Computed values

Within r2SCAN, ordered Cs2CdSe0.5S1.5 (Cm, no. 8) is found to have a mean electron effective mass of 0.30 m_e.
Na4H4TeSSe2 (Cm) was studied in r2SCAN, where its mean electron effective mass equals 0.33 m_e.